Relaxed structures from a DFT study of these cases:
- a Ga vacancy with added H near the interface of Al2O3 on GaN(0001)
- a Ga vacancy near the interface of Al2O3 on GaN(0001)

They can include metastable forms and reference structures, such as a clean host or a free molecule. Learned potentials proposed many of the starting structures, and made any amorphous part.

A periodic cell (Al52Ga74H5N75O79, charge -2), relaxed in r2SCAN:
285
Lattice="11.4785 0 0 -0.4415 11.47 0 -0.3313 -0.3754 23.6772" pbc="T T T"
N 7.867 5.497 0.034
N 0.795 10.093 0.029
N 8.745 2.457 0.101
N 2.529 4.005 0.088
N 10.958 4.788 0.106
N 6.969 8.556 0.142
N 6.543 0.177 0.221
N 0.341 1.691 0.18
N 4.754 6.264 0.153
N 1.691 7.066 0.239
N 3.912 9.37 0.182
N 10.051 7.833 0.28
N 9.154 10.888 0.274
Ga 5.162 1.486 0.676
Ga 2.162 2.194 0.705
Ga 7.361 3.738 0.672
Ga 2.548 10.628 0.741
Ga 8.304 0.735 0.845
Ga 10.479 3.014 0.758
Ga 4.317 4.474 0.751
Ga 1.225 5.248 0.794
Ga 9.584 6.005 0.794
Ga 6.559 6.752 0.765
Ga 3.49 7.575 0.807
Ga 0.347 8.361 0.824
Ga 5.676 9.832 0.819
Ga 10.967 11.341 0.788
Ga 8.69 9.082 0.879
N 5.191 1.454 2.659
N 2.117 2.213 2.667
N 10.507 2.983 2.706
N 7.401 3.738 2.666
N 4.314 4.502 2.706
N 1.233 5.276 2.73
N 9.618 6.025 2.738
N 6.536 6.798 2.718
N 3.445 7.574 2.74
N 2.546 10.635 2.7
N 10.958 11.388 2.727
N 8.292 0.704 2.767
N 0.361 8.343 2.753
N 8.729 9.101 2.796
N 5.657 9.868 2.75
Ga 3.437 0.949 3.345
Ga 5.646 3.229 3.338
Ga 6.514 0.197 3.37
Ga 0.358 1.711 3.358
Ga 8.733 2.497 3.37
Ga 2.554 3.99 3.36
Ga 10.948 4.76 3.382
Ga 7.846 5.511 3.357
Ga 4.769 6.285 3.359
Ga 1.68 7.057 3.389
Ga 10.066 7.813 3.385
Ga 6.962 8.579 3.403
Ga 3.876 9.369 3.366
Ga 0.8 10.124 3.399
Ga 9.184 10.896 3.393
N 6.524 0.2 5.312
N 3.431 0.96 5.295
N 0.355 1.716 5.307
N 8.747 2.488 5.319
N 5.649 3.244 5.291
N 2.549 4.002 5.308
N 10.951 4.763 5.321
N 7.853 5.533 5.297
N 4.767 6.307 5.301
N 1.673 7.06 5.322
N 10.069 7.823 5.32
N 6.971 8.604 5.334
N 3.876 9.377 5.305
N 0.791 10.126 5.333
N 9.19 10.902 5.329
Ga 4.318 4.522 5.939
Ga -0.084 -0.061 5.986
Ga 8.296 0.7 5.968
Ga 5.193 1.468 5.957
Ga 2.111 2.226 5.983
Ga 10.516 2.985 5.986
Ga 7.414 3.759 5.958
Ga 1.231 5.281 5.992
Ga 9.619 6.039 5.964
Ga 6.538 6.812 5.957
Ga 3.439 7.587 5.955
Ga 0.351 8.333 5.991
Ga 8.754 9.109 5.972
Ga 5.64 9.885 5.965
Ga 2.557 10.649 5.969
N -0.071 -0.059 7.929
N 8.298 0.696 7.912
N 5.182 1.479 7.896
N 2.104 2.233 7.936
N 10.525 2.974 7.937
N 7.42 3.763 7.896
N 4.315 4.541 7.874
N 1.221 5.284 7.932
N 9.618 6.031 7.886
N 6.555 6.836 7.888
N 3.443 7.607 7.878
N 0.354 8.338 7.917
N 8.77 9.124 7.896
N 5.638 9.907 7.902
N 2.551 10.663 7.905
Ga 8.743 2.48 8.547
Ga 5.64 3.268 8.514
Ga 4.774 6.339 8.507
Ga 6.997 8.64 8.523
Ga 3.867 9.382 8.55
Ga 6.516 0.225 8.562
Ga 3.427 0.964 8.593
Ga 0.357 1.699 8.636
Ga 2.564 4.024 8.573
Ga 10.921 4.783 8.585
Ga 7.865 5.557 8.572
Ga 1.685 7.088 8.628
Ga 10.074 7.804 8.622
Ga 0.798 10.106 8.56
Ga 9.202 10.896 8.576
N 5.636 3.284 10.433
N 4.823 6.355 10.418
N 6.978 8.704 10.443
N 6.49 0.276 10.507
N 3.405 0.971 10.545
N 8.745 2.477 10.481
N 2.593 4.01 10.527
N 10.895 4.771 10.545
N 7.827 5.533 10.519
N 1.782 7.032 10.5
N 9.955 7.759 10.474
N 3.858 9.406 10.488
N 0.842 10.161 10.499
N 9.22 10.914 10.52
N 0.353 1.671 10.632
H 0.641 9.199 10.809
Ga 1.224 5.346 11.024
Ga 10.484 2.979 11.132
Ga 7.399 3.751 11.058
Ga 4.374 4.603 11.062
Ga 6.548 6.894 11.063
Ga 3.454 7.595 11.091
Ga 8.813 9.098 11.063
Ga 5.638 9.935 11.05
Ga 8.29 0.689 11.168
Ga 5.154 1.558 11.172
Ga 2.126 2.269 11.224
Ga 9.576 6.1 11.245
Ga 2.569 10.654 11.213
Ga -0.072 -0.164 11.284
H 8.322 0.657 12.704
O 6.619 7.387 12.839
O 4.832 1.966 12.945
O 7.323 3.394 12.891
O 4.764 4.788 12.917
O 1.067 5.095 12.86
O 3.896 7.494 12.897
O 9.063 9.007 12.922
O 5.372 9.972 12.876
O 1.832 2.529 13.079
O 10.384 3.031 13.075
O 9.029 6.119 13.126
O -0.203 10.781 13.084
O 2.596 10.922 13.1
Al 5.612 3.341 13.739
Al 8.182 7.681 13.665
O 0.204 7.938 13.684
Al 0.475 3.655 13.803
Al 5.316 8.343 13.795
Al 8.735 2.9 13.875
Al 4.004 6.058 13.937
Al 10.588 9.28 13.932
Al 4.203 10.839 13.911
Al 0.819 6.415 14.013
Al 1.613 -0.179 14.317
Al 2.807 2.525 14.576
O 8.64 1.331 14.759
O -0.338 5.215 14.85
O 2.427 6.159 14.82
Al 9.286 5.713 14.9
O 6.95 8.612 14.875
O 5.493 0.442 15.01
O 4.115 3.676 15.02
O 4.241 9.384 14.959
O 0.352 0.945 15.07
O 5.086 6.842 15.063
O 6.611 2.958 15.249
O 8.954 3.987 15.209
O 9.43 7.547 15.159
O 9.493 10.223 15.21
O 2.987 0.894 15.266
Al 10.134 0.495 15.354
O 1.326 3.247 15.421
O 0.907 9.963 15.419
Al 6.994 1.153 15.573
O 7.474 5.878 15.738
Al 7.991 9.607 15.93
Al 6.49 7.304 16.129
Al 7.447 4.174 16.331
Al 4.457 0.842 16.484
O 7.269 11.074 16.527
Al 0.604 1.955 16.621
Al -0.2 4.972 16.623
Al 2.387 6.443 16.559
Al 4.026 9.122 16.638
Al 4.364 3.973 16.752
O 10.33 1.313 16.896
O 2.538 8.178 16.898
Al 1.014 9.213 16.931
O 9.718 5.787 17.02
Al 9.585 7.574 17.01
O 0.762 6.299 17.055
O 7.953 8.297 17.146
O 6.127 1.395 17.201
O 3.825 2.382 17.302
O 5.928 4.48 17.433
O 5.295 8.034 17.352
O 10.809 8.826 17.425
O 3.933 10.731 17.438
O -0.13 3.467 17.538
O 3.274 5.218 17.473
O 8.497 3.763 17.808
Al 9.591 2.419 18.029
Al 7.152 0.334 18.051
O 1.497 1.387 18.117
O 1.586 9.871 18.545
Al 9.06 5.319 18.709
O 8.482 1.157 18.766
Al 3.297 2.321 18.975
O 9.7 7.217 19.042
Al 5.064 7.662 19.063
Al 10.267 9.247 19.101
Al 1.516 -0.012 19.228
Al 5.892 4.624 19.241
O 5.895 10.758 19.219
O 2.113 3.665 19.346
Al 4.069 10.641 19.33
O -0.633 10.977 19.307
Al 0.294 3.425 19.406
Al 2.927 5.305 19.384
O 8.684 10.092 19.358
O 10.557 2.146 19.544
O 10.696 4.92 19.508
O 4.652 6.004 19.481
O 1.692 6.632 19.521
O 3.75 8.798 19.452
O 3.392 0.609 19.607
Al 9.85 0.454 19.67
O 4.792 3.264 19.705
O 7.541 5.193 19.726
Al 1.946 8.434 19.671
Al -0.182 6.645 19.807
Al 7.107 9.657 19.838
O 6.496 8.065 19.937
O 0.12 8.488 20.09
O 1.566 -0.261 21.152
O 0.539 3.586 21.33
O 3.044 5.11 21.315
O 3.977 10.627 21.321
O 9.31 0.607 21.409
O 6.726 2.072 21.351
O 5.814 4.759 21.537
O 2.038 8.665 21.487
O 3.398 2.276 21.57
Al 5.234 2.928 21.569
O 8.961 3.843 21.585
O 10.801 6.315 21.565
O 7.23 9.748 21.616
Al 3.165 0.454 21.677
Al 7.609 5.124 21.657
O 8.026 6.914 21.729
O 10.023 9.258 21.741
O 4.831 7.643 21.754
Al 0.468 9.595 21.758
Al 8.349 2.118 21.887
Al 2.233 3.628 21.884
Al 10.611 4.514 21.891
Al 6.632 8.061 21.882
Al 4.481 5.891 21.962
Al 3.671 9.009 22.004
Al 9.638 7.519 22.13
Al 8.752 10.462 22.134
H -0.005 1.296 22.836
H 6.244 -0.222 22.877
H 1.352 6.717 22.896
N 5.262 2.866 23.649
N 3.096 0.511 23.653

A periodic cell (Al52Ga74H5N75O79, charge +1, net moment 3 μB), relaxed in r2SCAN:
285
Lattice="11.4785 0 0 -0.4415 11.47 0 -0.3313 -0.3754 23.6772" pbc="T T T"
N 7.86 5.502 0.046
N 0.792 10.094 0.038
N 8.739 2.464 0.107
N 2.525 4.01 0.088
N 10.951 4.794 0.116
N 6.538 0.18 0.226
N 0.335 1.695 0.185
N 4.749 6.268 0.163
N 1.684 7.069 0.249
N 6.963 8.558 0.153
N 3.905 9.371 0.187
N 10.044 7.838 0.294
N 9.15 10.893 0.284
Ga 5.156 1.49 0.666
Ga 2.158 2.199 0.694
Ga 7.353 3.743 0.665
Ga 4.31 4.477 0.746
Ga 2.543 10.632 0.735
Ga 8.298 0.741 0.838
Ga 10.473 3.019 0.753
Ga 1.22 5.251 0.79
Ga 9.577 6.011 0.794
Ga 6.552 6.756 0.763
Ga 3.483 7.578 0.805
Ga 0.342 8.365 0.824
Ga 5.669 9.836 0.813
Ga 10.964 11.345 0.784
Ga 8.683 9.089 0.877
N 5.187 1.455 2.662
N 2.114 2.216 2.669
N 10.503 2.987 2.712
N 7.397 3.741 2.672
N 4.308 4.503 2.713
N 1.23 5.278 2.739
N 6.53 6.799 2.728
N 3.439 7.573 2.75
N 2.543 10.635 2.706
N 10.956 11.39 2.733
N 8.287 0.708 2.77
N 9.615 6.028 2.751
N 0.357 8.343 2.766
N 8.724 9.103 2.805
N 5.651 9.87 2.755
Ga 3.435 0.951 3.332
Ga 0.356 1.714 3.347
Ga 5.644 3.228 3.328
Ga 6.511 0.198 3.361
Ga 8.731 2.498 3.362
Ga 2.551 3.989 3.354
Ga 10.947 4.76 3.377
Ga 7.843 5.51 3.35
Ga 4.766 6.284 3.354
Ga 1.677 7.056 3.387
Ga 10.062 7.815 3.38
Ga 6.957 8.58 3.395
Ga 3.874 9.367 3.358
Ga 0.798 10.126 3.391
Ga 9.18 10.9 3.381
N 6.519 0.201 5.313
N 3.427 0.963 5.292
N 0.351 1.721 5.306
N 8.744 2.49 5.321
N 5.646 3.245 5.291
N 2.542 4.004 5.316
N 10.948 4.767 5.332
N 7.849 5.535 5.303
N 4.761 6.309 5.309
N 1.666 7.062 5.341
N 10.064 7.827 5.335
N 6.965 8.605 5.338
N 3.872 9.372 5.311
N 0.786 10.129 5.341
N 9.182 10.905 5.328
Ga 5.187 1.471 5.946
Ga 7.408 3.759 5.949
Ga 4.314 4.521 5.928
Ga 9.611 6.038 5.95
Ga 6.532 6.814 5.949
Ga 3.436 7.588 5.95
Ga 11.384 -0.05 5.968
Ga 8.288 0.705 5.958
Ga 2.105 2.225 5.973
Ga 10.511 2.987 5.98
Ga 1.226 5.279 5.988
Ga 0.346 8.343 5.97
Ga 8.741 9.119 5.954
Ga 5.635 9.89 5.956
Ga 2.557 10.656 5.951
N -0.083 -0.05 7.916
N 8.297 0.694 7.91
N 5.182 1.478 7.89
N 2.101 2.229 7.934
N 10.524 2.982 7.94
N 7.421 3.764 7.895
N 4.315 4.537 7.871
N 9.613 6.036 7.894
N 6.549 6.835 7.892
N 3.43 7.599 7.898
N 0.35 8.346 7.943
N 8.762 9.125 7.898
N 5.634 9.903 7.902
N 2.558 10.663 7.891
N 1.221 5.288 7.959
Ga 8.744 2.476 8.543
Ga 5.644 3.261 8.504
Ga 4.778 6.324 8.497
Ga 10.06 7.814 8.527
Ga 6.984 8.639 8.515
Ga 3.867 9.387 8.543
Ga 0.8 10.136 8.524
Ga 6.517 0.225 8.554
Ga 3.431 0.963 8.585
Ga 0.355 1.701 8.637
Ga 2.575 4.006 8.56
Ga 10.911 4.776 8.59
Ga 7.854 5.548 8.562
Ga 1.682 7.082 8.563
Ga 9.201 10.903 8.573
N 5.643 3.289 10.423
N 4.793 6.349 10.415
N 9.815 7.696 10.437
N 6.984 8.692 10.442
N 0.889 10.361 10.432
N 6.495 0.272 10.497
N 3.417 0.979 10.537
N 8.747 2.476 10.476
N 2.603 4.016 10.519
N 7.825 5.55 10.518
N 1.748 7.029 10.538
N 3.859 9.402 10.485
N 9.229 10.91 10.52
N 0.354 1.685 10.629
N 10.884 4.773 10.563
H 1.061 7.667 10.949
Ga 7.398 3.74 11.065
Ga 4.387 4.586 11.086
Ga 1.218 5.237 11.059
Ga 6.528 6.889 11.087
Ga 3.522 7.619 11.124
Ga 8.753 9.161 11.131
Ga 5.643 9.947 11.068
Ga 8.283 0.699 11.177
Ga 5.17 1.56 11.175
Ga 2.133 2.255 11.238
Ga 10.474 2.959 11.162
Ga 2.601 10.667 11.244
Ga -0.085 -0.143 11.327
Ga 9.546 5.995 11.345
H 8.325 0.612 12.707
O 6.639 7.399 12.84
O 4.825 1.967 12.931
O 7.327 3.385 12.88
O 4.784 4.793 12.918
O 1.092 5.052 12.872
O 3.908 7.5 12.907
O 9.114 8.967 12.921
O 5.37 9.978 12.88
O 1.836 2.49 13.075
O 10.381 3.02 13.081
O -0.188 10.75 13.069
O 2.604 10.884 13.102
O 9.03 6.096 13.153
O 0.203 7.845 13.457
Al 8.199 7.681 13.704
Al 5.612 3.327 13.758
Al 0.479 3.621 13.835
Al 5.338 8.356 13.829
Al 8.721 2.898 13.904
Al 4.206 10.852 13.941
Al 4.027 6.057 13.951
Al 0.829 6.381 14.028
Al 10.672 9.219 14.012
Al 1.162 11.232 14.324
Al 2.818 2.463 14.58
O 8.647 1.313 14.741
O 2.448 6.157 14.807
O -0.314 5.178 14.853
O 6.975 8.616 14.873
O 5.513 0.465 15.007
O 4.124 3.637 15.007
Al 9.31 5.706 14.954
O 4.266 9.396 14.976
O 0.379 0.87 15.117
O 5.111 6.852 15.06
O 9.515 7.561 15.147
O 3.007 0.808 15.247
O 6.645 2.959 15.233
O 8.966 3.983 15.223
O 9.481 10.22 15.203
O 0.771 9.781 15.293
Al 10.135 0.484 15.369
O 1.347 3.19 15.411
Al 7.016 1.152 15.587
O 7.502 5.895 15.713
Al 7.996 9.621 15.948
Al 6.511 7.309 16.151
Al 7.448 4.185 16.331
Al 4.484 0.839 16.5
Al 2.407 6.471 16.547
O 7.272 11.084 16.546
Al 0.604 1.959 16.643
Al -0.176 5.007 16.646
Al 4.347 3.97 16.746
Al 4.054 9.138 16.663
O 10.32 1.371 16.875
O 0.747 6.407 16.948
O 2.558 8.207 16.86
Al 0.989 9.166 16.901
O 9.726 5.792 16.999
Al 9.6 7.58 17.035
O 7.958 8.28 17.128
O 6.14 1.414 17.203
O 3.814 2.373 17.283
O 5.918 4.496 17.404
O 5.308 8.034 17.359
O 10.784 8.862 17.427
O -0.077 3.503 17.542
O 3.246 5.214 17.456
O 3.955 10.743 17.452
O 8.493 3.785 17.809
Al 9.574 2.436 18.041
Al 7.151 0.35 18.071
O 1.509 1.388 18.12
O 1.563 9.865 18.502
Al 9.055 5.333 18.714
O 8.485 1.172 18.775
Al 3.281 2.316 18.962
O 9.697 7.213 19.022
Al 5.063 7.668 19.075
Al 10.269 9.284 19.105
Al 1.521 -0.018 19.221
Al 5.883 4.629 19.22
O 5.899 10.775 19.238
O -0.634 11.003 19.308
Al 0.295 3.443 19.414
O 2.116 3.668 19.361
Al 2.919 5.312 19.386
O 3.742 8.807 19.443
O 8.682 10.106 19.369
Al 4.081 10.649 19.35
O 10.557 2.167 19.537
O 10.694 4.936 19.503
O 4.643 6.007 19.466
O 1.672 6.638 19.481
O 3.39 0.607 19.611
Al 9.853 0.476 19.685
O 4.789 3.266 19.686
O 7.527 5.204 19.721
Al 1.937 8.442 19.658
Al -0.194 6.659 19.82
O 6.493 8.079 19.946
Al 7.107 9.672 19.858
O 0.109 8.501 20.087
O 1.569 -0.271 21.149
O 0.53 3.598 21.335
O 3.032 5.129 21.316
O 3.977 10.626 21.33
O 9.314 0.621 21.422
O 6.718 2.073 21.359
Al 5.227 2.933 21.549
O 5.803 4.761 21.544
O 2.032 8.654 21.482
O 3.4 2.283 21.574
O 8.952 3.854 21.589
Al 7.598 5.129 21.645
O 10.793 6.324 21.572
O 7.229 9.754 21.634
Al 3.163 0.458 21.668
O 8.02 6.917 21.738
O 4.827 7.644 21.758
O 10.023 9.262 21.756
Al 0.466 9.593 21.756
Al 8.342 2.127 21.886
Al 2.229 3.635 21.871
Al 10.602 4.522 21.893
Al 6.628 8.065 21.882
Al 4.474 5.895 21.964
Al 3.662 9.007 22.001
Al 9.629 7.526 22.139
Al 8.753 10.471 22.138
H -0.014 1.301 22.84
H 6.239 -0.221 22.881
H 1.347 6.722 22.906
N 3.091 0.514 23.656
N 5.258 2.869 23.658

A periodic cell (Al52Ga74H5N75O79, charge -1, net moment 1 μB), relaxed in r2SCAN:
285
Lattice="11.4785 0 0 -0.4415 11.47 0 -0.3313 -0.3754 23.6772" pbc="T T T"
N 7.863 5.5 0.039
N 0.793 10.093 0.032
N 8.742 2.46 0.104
N 2.527 4.008 0.09
N 10.955 4.791 0.115
N 6.965 8.557 0.146
N 6.54 0.179 0.224
N 0.338 1.693 0.183
N 4.75 6.267 0.16
N 1.687 7.067 0.246
N 3.907 9.37 0.185
N 10.047 7.835 0.287
N 9.152 10.89 0.279
Ga 5.159 1.488 0.674
Ga 2.159 2.196 0.703
Ga 7.357 3.74 0.672
Ga 2.545 10.63 0.74
Ga 8.301 0.737 0.845
Ga 10.476 3.016 0.761
Ga 4.314 4.475 0.753
Ga 1.223 5.249 0.798
Ga 9.579 6.007 0.799
Ga 6.555 6.754 0.767
Ga 3.486 7.577 0.811
Ga 0.344 8.363 0.827
Ga 5.672 9.834 0.819
Ga 10.965 11.343 0.788
Ga 8.686 9.085 0.881
N 5.189 1.456 2.66
N 2.115 2.216 2.669
N 10.505 2.986 2.711
N 7.398 3.741 2.67
N 4.311 4.503 2.712
N 1.231 5.277 2.738
N 9.616 6.027 2.747
N 6.532 6.799 2.725
N 3.442 7.574 2.747
N 2.544 10.636 2.702
N 10.956 11.39 2.729
N 8.289 0.707 2.769
N 0.358 8.344 2.76
N 8.725 9.103 2.801
N 5.653 9.87 2.753
Ga 3.435 0.952 3.341
Ga 5.644 3.229 3.335
Ga 6.511 0.2 3.367
Ga 0.357 1.713 3.355
Ga 8.731 2.499 3.368
Ga 2.552 3.99 3.36
Ga 10.946 4.761 3.382
Ga 7.842 5.512 3.356
Ga 4.766 6.286 3.358
Ga 1.678 7.058 3.39
Ga 10.062 7.816 3.384
Ga 6.958 8.582 3.4
Ga 3.874 9.37 3.364
Ga 0.799 10.128 3.395
Ga 9.181 10.9 3.388
N 6.521 0.202 5.313
N 3.43 0.962 5.293
N 0.354 1.718 5.306
N 8.746 2.491 5.321
N 5.648 3.245 5.293
N 2.546 4.004 5.316
N 10.95 4.766 5.331
N 7.852 5.535 5.304
N 4.765 6.308 5.309
N 1.671 7.062 5.334
N 10.066 7.827 5.329
N 6.967 8.606 5.338
N 3.874 9.375 5.309
N 0.79 10.13 5.332
N 9.186 10.905 5.328
Ga 4.318 4.52 5.933
Ga 3.44 7.59 5.949
Ga -0.086 -0.058 5.983
Ga 8.293 0.702 5.962
Ga 5.189 1.468 5.954
Ga 2.109 2.222 5.98
Ga 10.516 2.983 5.983
Ga 7.412 3.757 5.953
Ga 1.23 5.28 5.988
Ga 9.616 6.039 5.954
Ga 6.537 6.815 5.952
Ga 0.351 8.346 5.977
Ga 8.747 9.117 5.958
Ga 5.637 9.89 5.96
Ga 2.555 10.652 5.965
N -0.079 -0.055 7.918
N 8.297 0.698 7.911
N 5.181 1.48 7.895
N 2.104 2.23 7.935
N 10.526 2.983 7.939
N 7.421 3.767 7.898
N 4.316 4.54 7.875
N 9.616 6.04 7.895
N 6.551 6.839 7.893
N 3.437 7.602 7.893
N 0.355 8.348 7.923
N 8.766 9.126 7.898
N 5.639 9.907 7.903
N 2.557 10.662 7.894
N 1.224 5.289 7.954
Ga 8.745 2.48 8.542
Ga 5.641 3.262 8.509
Ga 4.777 6.33 8.496
Ga 10.078 7.824 8.532
Ga 6.989 8.646 8.516
Ga 3.865 9.397 8.544
Ga 6.517 0.231 8.557
Ga 3.426 0.956 8.598
Ga 0.357 1.693 8.641
Ga 2.572 4.008 8.56
Ga 10.913 4.779 8.584
Ga 7.856 5.554 8.56
Ga 1.68 7.094 8.553
Ga 0.804 10.137 8.619
Ga 9.207 10.909 8.572
N 5.642 3.293 10.43
N 4.795 6.356 10.416
N 9.83 7.709 10.435
N 6.99 8.7 10.445
N 6.499 0.282 10.504
N 3.422 0.981 10.546
N 8.746 2.487 10.477
N 2.598 4.028 10.522
N 7.823 5.554 10.518
N 1.751 7.037 10.525
N 3.864 9.414 10.484
N 0.842 10.155 10.483
N 9.227 10.924 10.518
N 0.351 1.689 10.626
N 10.883 4.777 10.56
H 1.089 7.747 10.866
Ga 1.214 5.259 11.049
Ga 10.485 2.953 11.147
Ga 7.398 3.744 11.061
Ga 4.384 4.592 11.077
Ga 6.533 6.899 11.076
Ga 3.517 7.635 11.107
Ga 8.774 9.169 11.11
Ga 5.637 9.956 11.055
Ga 8.296 0.701 11.168
Ga 5.156 1.558 11.174
Ga 2.127 2.249 11.22
Ga 2.501 10.64 11.2
Ga 9.549 6.008 11.319
Ga -0.456 11.253 11.261
H 8.32 0.657 12.703
O 6.64 7.394 12.842
O 4.83 1.977 12.944
O 7.329 3.404 12.889
O 4.777 4.798 12.918
O 1.079 5.074 12.87
O 3.904 7.499 12.901
O 9.115 8.981 12.919
O 5.381 9.972 12.878
O 1.838 2.515 13.074
O 10.382 3.03 13.081
O 9.033 6.101 13.144
O -0.204 10.796 13.09
O 2.598 10.908 13.097
O 0.197 7.875 13.545
Al 5.615 3.34 13.749
Al 8.206 7.686 13.689
Al 0.481 3.629 13.82
Al 5.336 8.353 13.812
Al 8.729 2.895 13.889
Al 4.017 6.06 13.945
Al 4.2 10.843 13.911
Al 0.819 6.391 14.031
Al 10.673 9.275 13.968
Al 1.609 -0.205 14.304
Al 2.82 2.493 14.57
O 8.644 1.318 14.751
O 2.439 6.16 14.813
O -0.329 5.189 14.854
Al 9.293 5.701 14.938
O 6.97 8.614 14.874
O 5.501 0.448 15.003
O 4.121 3.662 15.015
O 4.255 9.39 14.963
O 0.375 0.91 15.104
O 5.103 6.85 15.059
O 6.626 2.954 15.241
O 8.956 3.977 15.22
O 9.465 7.538 15.16
O 9.488 10.219 15.208
O 2.995 0.852 15.262
O 0.807 9.854 15.327
Al 10.142 0.488 15.354
O 1.343 3.221 15.416
Al 7.003 1.146 15.575
O 7.483 5.878 15.733
Al 7.998 9.614 15.941
Al 6.504 7.307 16.141
Al 7.443 4.171 16.336
Al 4.469 0.839 16.487
O 7.266 11.074 16.536
Al 0.607 1.957 16.632
Al -0.187 4.986 16.637
Al 2.398 6.46 16.553
Al 4.041 9.131 16.646
Al 4.352 3.97 16.752
O 10.325 1.34 16.883
O 2.544 8.199 16.867
Al 0.993 9.193 16.903
O 9.721 5.782 17.011
O 0.752 6.356 16.993
Al 9.59 7.571 17.026
O 7.953 8.285 17.139
O 6.132 1.401 17.198
O 3.82 2.377 17.296
O 5.92 4.482 17.424
O 5.299 8.033 17.353
O 10.793 8.843 17.423
O 3.943 10.736 17.443
O -0.103 3.482 17.54
O 3.259 5.219 17.464
O 8.494 3.769 17.812
Al 9.583 2.423 18.033
Al 7.15 0.34 18.058
O 1.501 1.387 18.122
O 1.568 9.869 18.512
Al 9.056 5.32 18.713
O 8.482 1.161 18.768
Al 3.291 2.318 18.973
O 9.697 7.213 19.029
Al 5.061 7.665 19.068
Al 10.266 9.265 19.102
Al 1.517 -0.016 19.224
Al 5.886 4.625 19.237
O 5.896 10.766 19.228
Al 4.075 10.645 19.339
O -0.636 10.989 19.308
Al 0.294 3.434 19.411
O 2.113 3.667 19.35
Al 2.922 5.308 19.387
O 3.741 8.803 19.439
O 8.681 10.097 19.358
O 10.556 2.156 19.541
O 10.697 4.929 19.499
O 4.646 6.006 19.471
O 1.681 6.635 19.497
O 3.391 0.606 19.607
Al 9.849 0.464 19.678
O 4.789 3.264 19.699
O 7.534 5.197 19.725
Al 1.938 8.439 19.66
Al -0.19 6.651 19.813
Al 7.106 9.664 19.848
O 6.492 8.073 19.94
O 0.113 8.494 20.085
O 1.567 -0.268 21.148
O 0.534 3.595 21.332
O 3.037 5.119 21.315
O 3.975 10.624 21.323
O 9.309 0.612 21.414
O 6.724 2.077 21.352
O 5.807 4.763 21.538
O 2.034 8.66 21.48
O 3.395 2.279 21.569
Al 5.231 2.931 21.567
O 8.958 3.849 21.587
O 10.794 6.318 21.566
O 7.23 9.751 21.624
Al 3.162 0.455 21.677
Al 7.603 5.127 21.657
O 8.022 6.917 21.731
O 10.022 9.259 21.745
O 4.826 7.643 21.752
Al 0.466 9.593 21.76
Al 8.345 2.123 21.891
Al 2.23 3.632 21.883
Al 10.606 4.517 21.901
Al 6.628 8.063 21.885
Al 4.475 5.893 21.969
Al 3.663 9.007 22.007
Al 9.632 7.522 22.137
Al 8.752 10.466 22.139
H -0.01 1.3 22.838
H 6.241 -0.222 22.879
H 1.349 6.718 22.903
N 3.093 0.513 23.653
N 5.259 2.868 23.652
